Simulation summary

FeCoSi$_{2}$ (P2$_{1}$) | r2SCAN | density ρ 6.63 g/cm^3 | E$_{hull}$ (compound itself excluded from the hull) -10 meV atom⁻¹ | atomization energy per atom 5.08 eV atom⁻¹ | N(E$_{F}$) 0.15 per eV per atom
Ni4Al3Si (P21) | r2SCAN | ΔH$_{f}$ -0.62 eV atom⁻¹
Os$_{2}$VGe (Fm-3m), (221) surface | r2SCAN+rVV10 | surface energy γ 2.46 J m-2
YBi$_{2}$ScO$_{8}$ (C2/c) | r2SCAN | volume 13.0 Å3/atom
Ag$_{16}$Cu$_{8}$SbO$_{4}$(PO$_{4}$)$_{7}$ (P1) | r2SCAN | density ρ 6.17 g/cm^3 | E$_{hull}$ (compound itself excluded from the hull) 92 meV atom⁻¹ | atomization energy per atom 4.21 eV atom⁻¹
CaAl2ThO6 (P21/m) | HSE06 | theoretical band-gap energy 6.31 eV
KYO2 (R-3m) | HSE06 | theoretical band-gap energy 5.62 eV
Y$_{11}$MnGa$_{20}$O$_{48}$ (C2) | r2SCANh | ΔH$_{f}$ -2.76 eV atom⁻¹
h-ditungsten trinitride, spin-restricted | r2SCAN | ΔH$_{f}$ -0.19 eV atom⁻¹
Ir$_{2}$TaO$_{6}$ (P4$_{2}$/mnm), (210) surface | r2SCAN | surface energy γ 1.81 J m-2
InCrNbO7 (R-3) | G0W0 from r2SCAN | theoretical G0W0 band gap 3.93 eV
ZnIn2Ga4SnN8 (P-4) | r2SCAN | density ρ 6.48 g/cm^3 | E$_{hull}$ (compound itself excluded from the hull) 55 meV atom⁻¹ | atomization energy per atom 4.02 eV atom⁻¹
Ag$_{2}$Te$_{3}$O$_{8}$ (P2$_{1}$2$_{1}$2$_{1}$) | r2SCAN | E$_{hull}$ (compound itself excluded from the hull) 46 meV atom⁻¹
Sr6ZnFe2WO14 (C2) | r2SCAN+U | mass of O$_{2}$ liberated in step 1 per unit mass of starting material 0.5 %
Bi2O3(SeO4) (P21/c) | r2SCAN+rVV10 | G-modulus 26 GPa | Young's modulus of elasticity 66 GPa
CaPoO$_{3}$ (R3c) | HSE06 | theoretical smallest direct band-gap energy E$_{g}$,dir 4.07 eV
Cr3Ta9S16 (P-3m1) | r2SCAN | ΔH$_{f}$ -1.15 eV atom⁻¹
W$_{7}$N$_{8}$ (P6$_{3}$/mmc) | r2SCAN | ΔH$_{f}$ -0.39 eV atom⁻¹
SrGd$_{2}$HfO$_{6}$ (Cmc2$_{1}$) | r2SCAN | theoretical band-gap energy 3.80 eV
GdTiTaO6 (Pnc2) | r2SCAN | net magnetization 0.00 μ_B/atom
Cu$_{2}$Mg$_{2}$PH$_{4}$Cl$_{7}$ (Pc) | HSE06 | theoretical smallest direct band-gap energy E$_{g}$,dir 4.07 eV
La$_{31}$YCTe$_{23}$ (P1), (001) surface | r2SCAN+rVV10 | surface energy γ 0.89 J m-2
holmium digallide (P6/mmm) | HSE06 (remark: 4f levels left out) | theoretical band-gap energy 0.00 eV
BaLa$_{2}$MgSe$_{5}$ (I4/mcm) | HSE06 | volume 28.0 Å3/atom